iPrOH adsorbed on fluorinated β-Ga2O3(010), with 2.9 terminal F and 8.7 bridging F per nm², not dissociated, surface concentration 0.73E14 cm-2 / r²SCAN+rVV10 (remark: the surface is metastable, as it has a lower form; a bond of the surface opens) / distortion energy of the surface on adsorption: 1.24 eV / ΔE_def of the adsorbate: 0.20 eV / adsorbate-surface interaction energy relative to the deformed fragments: -3.47 eV / non-local dispersion part of the adsorption energy: -0.31 eV